crystal	space group	theory	r2SCAN VBM valley splitting [meV]
V$_{2}$WO$_{8}$	C2, no. 5	r2SCAN with spin-orbit coupling	0.000